| formula | functional | remark | result |
|---|---|---|---|
| Cu15Si4(110) (I-43d)/InGaP2(112) (P-4m2) [zincblende (110)] stack | r²SCAN+rVV10 | this method failed a lab check: work of separation | work of separation 1.72 J/m² |
| CoPt(100) (P4/mmm)/SnSe2(0001) (P-3m1) stack | r²SCAN+rVV10 | this method failed a lab check: work of separation | work of separation 1.50 J/m² |
| TiGe2(001) (Fddd)/CaSe(100) (Fm-3m) stack | r²SCAN+rVV10 | this method failed a lab check: work of separation | work of separation 0.882 J/m² |
| Na(111) (Im-3m)/TaS2(0001) (P6_3/mmc) stack | r²SCAN+rVV10 | - | work of separation 1.60 J/m²; shortest distance across 2.62 Å; contact potential -3.44 eV |
| LaRu2(110) (Fd-3m)/Si3N4(10-10) (P31c) stack | r²SCAN+rVV10 | this method failed a lab check: work of separation | work of separation 3.90 J/m² |
| Si2CN4(100) (Aea2)/HfO2(110) (Fm-3m) stack | r²SCAN+rVV10 | - | work of separation 1.97 J/m²; shortest distance across 1.63 Å; interface dipole 2.00 eV |
| PbTiO3(100) (Pm-3m)/BaSnO3(100) (Pm-3m) stack | r²SCAN+rVV10 | - | work of separation 2.76 J/m²; shortest distance across 1.95 Å; interface dipole 2.17 eV |
| Ni2Si(100) (Pnma)/PtS(101) (P4_2/mmc) stack | r²SCAN+rVV10 | this method failed a lab check: work of separation | work of separation 2.30 J/m² |
| Zn3P2(101) (P4_2/nmc)/YSF(0001) (P6_3/mmc) stack | r²SCAN+rVV10 | - | work of separation 0.663 J/m²; shortest distance across 1.97 Å; interface dipole -0.743 eV |
| Fm-3m Cu(110) on R-3m LaSb5O12(10-14) | r²SCAN+rVV10 | this method failed a lab check: work of separation | work of separation 1.25 J/m² |
| NiSi3P4(100) (I-42m)/HfO2(010) (Pbca) stack, fit 3 | r²SCAN+rVV10 | - | work of separation 1.59 J/m²; shortest distance across 1.68 Å |
| BaMg2P2(10-11) (P-3m1)/InP(110) (F-43m) stack | r²SCAN+rVV10 | - | work of separation 0.607 J/m²; shortest distance across 2.47 Å; interface dipole -1.56 eV |
| P63/mmc CrSb(10-10) on Fm-3m Al(100) | r²SCAN+rVV10 | - | work of separation 1.36 J/m²; shortest distance across 2.61 Å; contact potential 0.636 eV |
| P-1 Ca2V2O7(101) on I41/a CaMoO4(112) | r²SCAN+rVV10 | - | work of separation 0.734 J/m²; shortest distance across 2.34 Å; interface dipole -0.948 eV |
| AlSb(110) (F-43m)/HfO2(100) (P4_2/nmc) stack | r²SCAN+rVV10 | - | work of separation 1.16 J/m²; shortest distance across 1.76 Å; interface dipole 2.51 eV |
| LaGa2(0001) (P6/mmm)/GaSe(0001) (P6_3/mmc) stack, fit 2 | r²SCAN+rVV10 | this method failed a lab check: work of separation | work of separation 1.54 J/m² |
| SnF4(001) (I4/mmm)/Ga2AsP(001) (P-4m2) [zincblende (100)] stack | r²SCAN+rVV10 | - | work of separation 0.566 J/m²; shortest distance across 2.08 Å; interface dipole 1.77 eV |
| MgI2(0001) (P-3m1)/KPrS2(0001) (R-3m) stack | r²SCAN+rVV10 | - | work of separation 0.173 J/m²; shortest distance across 3.67 Å; interface dipole 0.365 eV |
| YInO3(10-10) (P6_3cm)/KN3(001) (I4/mcm) stack | r²SCAN+rVV10 | - | work of separation 0.705 J/m²; shortest distance across 2.33 Å; interface dipole -0.989 eV |
| Pnma Ca3AsN(100) on Pm-3m SrTiO3(110) | r²SCAN+rVV10 | - | work of separation 0.947 J/m²; shortest distance across 2.17 Å; interface dipole -1.73 eV |
| BiVO4(010) (C2/c)/Sb2Te3(0001) (R-3m) stack | r²SCAN+rVV10 | - | work of separation 0.325 J/m²; shortest distance across 3.10 Å; interface dipole 0.377 eV |
| Ag(100) (Fm-3m)/YNiSb(100) (F-43m) stack | r²SCAN+rVV10 | this method failed a lab check: work of separation | work of separation 1.89 J/m² |
| NbFeSb(110) (F-43m)/Ge(110) (Fd-3m) stack | r²SCAN+rVV10 | - | work of separation 3.07 J/m²; shortest distance across 2.33 Å; interface dipole -0.113 eV |
| Pr2O2Te(103) (I4/mmm)/BaTiO3(210) (P4mm) stack | r²SCAN+rVV10 | - | work of separation 1.74 J/m²; shortest distance across 1.95 Å; interface dipole 0.134 eV |